Calculated properties

DD-r2SCAN run on alpha-Al₂O₃ (space group R3̄c), carbon at the oxygen position (C(O)), net spin 1 μB at charge -1 and 0 μB at charge -2, in a metastable form at charge -1 (remark: such barriers missed their lab check, and real ones can be far lower) finished: classical capture barrier from the configuration-coordinate curves (electron capture at charge -1) = 1.83 eV, Marcus capture barrier (electron capture at charge -1) = 1.78 eV